Crystal  Symmetry  Method  Calculated smallest direct gap [eV]
Al2CS  P-4m2  GW (G0W0@r²SCAN)  2.466